Calculated properties

C18H12N2S2 in P-1, #2 / DFT-LDA / harmonic average of the effective mass of holes over crystal directions 1.449 m_e
PbCd4Se5 in Imm2, -3% uniaxial strain along [001] / r2SCAN meta-GGA (remark: doubtful) / harmonic average of the effective mass of holes over crystal directions 3.023 m_e
SiGeO4 in I-4, +3.6% shear strain between [100] and [001] / GLLB-SC (remark: doubtful) / harmonic average of the effective mass of holes over crystal directions 7.619 m_e
Zn2OCl2 in Fddd, #70, under uniaxial strain of +1.5% in the [001] direction, other dimensions fixed / r2SCAN meta-GGA (remark: doubtful) / harmonic average of the effective mass of holes over crystal directions 1.208 m_e
Sb2SeO6 in Ccce, #68 / WC (remark: doubtful) / harmonic average of the effective mass of holes over crystal directions 1.482 m_e
TlHF2 in P63/mmc / r2SCAN meta-GGA / harmonic average of the effective mass of holes over crystal directions 2.888 m_e / Hill shear modulus 1.56 GPa / E_VRH 4.57 GPa / elastic stiffness constant C11 27.81 GPa / elastic stiffness constant C12 21.99 GPa
HfIn2Br2I4 in C2/m, #12, -3% biaxial strain parallel to (100) / r2SCAN meta-GGA / harmonic average of the effective mass of holes over crystal directions 0.655 m_e / energy relative to the unstrained structure 6.406 meV/atom / mean in-plane stress (negative in compression) -0.932 GPa
ZnAg2SiSSe3 in Cm, #8, lattice fixed to that of Ag2CdSiSSe3 / HSE06 hybrid DFT (remark: doubtful) / harmonic average of the effective mass of holes over crystal directions 0.388 m_e
ordered IrSbSe0.25S0.75 in R3, #146 / GGA-PBEsol / harmonic average of the effective mass of holes over crystal directions 0.446 m_e
ZnCd2SSe2 in Cmc21, #36, under uniaxial strain of +2.4% in the [100] direction, other dimensions fixed / mBJ / harmonic average of the effective mass of holes over crystal directions 0.500 m_e
Zn4CdMgO6 in P3m1, #156 / r2SCAN meta-GGA / harmonic average of the effective mass of holes over crystal directions 0.823 m_e
ordered SrSe0.4S0.4Te0.2 in Immm, #71 / r2SCAN meta-GGA / harmonic average of the effective mass of holes over crystal directions 0.498 m_e
KGaGeO4 in C2 / GGA-PBEsol (remark: doubtful) / harmonic average of the effective mass of holes over crystal directions 4.825 m_e
C12H28NiP2Se4 in P21/c, #14, at 4.5 gigapascals / rVV10 (remark: doubtful: the cell isn't fully relaxed) / harmonic average of the effective mass of holes over crystal directions 7.826 m_e
Al2SeSCl2 in Pm, #6, -1.2% [010] uniaxial strain / r2SCAN+D3(BJ) / harmonic average of the effective mass of holes over crystal directions 0.786 m_e / median optical excitation energy 8.105 eV / energy relative to the unstrained structure 0.969 meV/atom / applied uniaxial stress (σ > 0 for tension) -0.994 GPa
C8H12N4 in P-1, #2 / r2SCAN+rVV10 (remark: doubtful) / harmonic average of the effective mass of holes over crystal directions 7.554 m_e